Calculated properties

With harmonic transition-state theory on optB88-vdW//rev-vdW-DF2, we obtain for on Ru(0001), the step SiHOC(CH3)(CHC(CH3)(O))(a) → acac(a) + SiH(a) (acac: acetylacetonate) (remark: the same calculation in rev-vdW-DF2 missed its lab check on barriers) a lg(k_fwd/s⁻¹) at 200 °C of 8.8, a lg(k_fwd/s⁻¹) at 300 °C of 9.6, a lg(k_fwd/s⁻¹) at 400 °C of 10.2 and a lg(k_rev/s⁻¹) at 300 °C, site-normalised, unit coverages of 9.4.

With rev-vdW-DF2, we obtain for CoH(PF3)4 adsorbed on Al/Co-terminated CoAl(110) precovered with 1.9 PF3 per nm² (1.6 nm² cell) a maximum Co-P bond length within the adsorbate of 2.08 Å, a maximum F-P bond length within the adsorbate of 1.58 Å and a d(Co–H) in the adsorbate of 1.50 Å.

With r²SCAN-D4//ωB97X-D3(BJ), we obtain for the reaction CFCl3(g) + e⁻ → CFCl2(g) + Cl⁻(g) (remark: not checked against measurements) an Eth (thermochemical, 0 K) of -0.54 eV.

With RPBE//rev-vdW-DF2, we obtain for the dissociation of BHOC(CF3)(CHC(CF3)(O))* into hfac* and BH* on the Rh(211) surface (hfac: hexafluoroacetylacetonate) (remark: further bonds break past the saddle) an activation barrier relative to the adsorbed reactant of 0.65 eV.